Calculated properties

- GeS₂ (amorphous), reaction S-S + NH3 → S-NH2 + H-S of one molecule with one S-S bond, at one 2.06 Å bond picked as typical, with the attacked S bonded to 2 S, and the leaving S to 1 S and 1 Ge at an angle of 96° to the bond, in the product: r²SCAN+rVV10 (remark: a learned potential made the glass) internuclear distance r(S–S), attacked atom to leaving atom 3.12 angstrom, S(attacked)–N(molecule) distance 1.73 angstrom, distance between the attacking molecule's nitrogen and the transferring hydrogen 4.31 angstrom, distance between the leaving S and the transferred H 1.35 angstrom